First-principles data

## CsGaTe2 [P42/m, no. 84]
vdW-DF3-opt2 results
direction-averaged hole mass mh (harmonic mean): 2.050 m_e
E − E(C2/c): 86.24 meV per atom

## AsPO4 [Cmcm, no. 63]
r2SCAN+D3(BJ) results
direction-averaged hole mass mh (harmonic mean): 0.729 m_e

## ordered Al0.5InGa0.5O3 [P-6m2, no. 187]
vdW-DF3-opt1 results
direction-averaged hole mass mh (harmonic mean): 1.812 m_e

## Sn4RuP4 [P1, no. 1]
DFT-LDA results
direction-averaged hole mass mh (harmonic mean): 0.948 m_e

## SnHgS2 [R-3m]
r2SCAN meta-GGA results
remark: doubtful: the gap is so narrow that the bands may be inverted
direction-averaged hole mass mh (harmonic mean): 0.715 m_e

## Ca3BAsO3 [P63/mmc, no. 194]
DFT (PBEsol) results
direction-averaged hole mass mh (harmonic mean): 0.710 m_e
shear modulus (VRH average): 45.94 GPa
Young's modulus E in the Hill approximation: 112.5 GPa
C11: 161.1 GPa
C12: 43.11 GPa

## Na2Pb2Se3 [C2/m, no. 12]
BLYP results
direction-averaged hole mass mh (harmonic mean): 0.422 m_e

## Sc2Ti4O11 [C2/m, no. 12]
DFT (PBEsol) results
direction-averaged hole mass mh (harmonic mean): 2.131 m_e
shear modulus (VRH average): 57.93 GPa
Young's modulus E in the Hill approximation: 155.5 GPa
Poisson's ratio (Voigt–Reuss–Hill average): 0.342
polycrystalline longitudinal sound velocity: 7.944 km s⁻¹

## B3N2As [C222, no. 21]
r2SCAN meta-GGA results
direction-averaged hole mass mh (harmonic mean): 0.346 m_e

## Fr2KScBr2Cl4 [I4/mmm]
TASK results
remark: doubtful
direction-averaged hole mass mh (harmonic mean): 2.379 m_e

## SrCa4CdTe6 [C2/m]
r2SCAN meta-GGA results
direction-averaged hole mass mh (harmonic mean): 0.390 m_e

## ordered CsAu3Se1.5S0.5 [Cm, no. 8]
DFT (PBEsol) results
direction-averaged hole mass mh (harmonic mean): 0.405 m_e
shear modulus (VRH average): 5.89 GPa
Young's modulus E in the Hill approximation: 15.30 GPa
Poisson's ratio (Voigt–Reuss–Hill average): 0.300
polycrystalline longitudinal sound velocity: 1.596 km s⁻¹

## Al4BN5 [R3m, no. 160]
r2SCAN meta-GGA results
direction-averaged hole mass mh (harmonic mean): 0.729 m_e

## MgSc2HfO6 [R3, no. 146]
r2SCAN meta-GGA results
remark: doubtful: two programs disagree under PBEsol
direction-averaged hole mass mh (harmonic mean): 5.620 m_e

## Ca3PBr3 [Pm-3m, no. 221]
WC results
direction-averaged hole mass mh (harmonic mean): 0.397 m_e

## Ba2SrTi3O9 [P3m1]
OFR2 results
remark: doubtful
direction-averaged hole mass mh (harmonic mean): 1.195 m_e

## CsBeP [P4/nmm, no. 129]
DFT (PBEsol) results
direction-averaged hole mass mh (harmonic mean): 0.249 m_e
shear modulus (VRH average): 11.17 GPa
Young's modulus E in the Hill approximation: 25.03 GPa
C11: 75.49 GPa
C12: 0.93 GPa

## Sr3STe2 [P-3m1, no. 164]
WC results
direction-averaged hole mass mh (harmonic mean): 0.393 m_e

## BeMg3TeS3 [R3m]
r2SCAN meta-GGA results
direction-averaged hole mass mh (harmonic mean): 0.734 m_e

## KTaN2 [I-42d]
WC results
direction-averaged hole mass mh (harmonic mean): 0.941 m_e

## Na2YBiSe4 [P2/m, no. 10]
SOGGA11 results
direction-averaged hole mass mh (harmonic mean): 0.524 m_e

## BeCd2ZnTe4 [I-4]
r2SCAN meta-GGA results
direction-averaged hole mass mh (harmonic mean): 0.257 m_e

## Na2PbGeCl6 [R3, no. 146]
r2SCAN+rVV10 results
direction-averaged hole mass mh (harmonic mean): 0.989 m_e

## Ti2Pt2GaSb [I-42d, no. 122]
DFT-LDA results
direction-averaged hole mass mh (harmonic mean): 0.889 m_e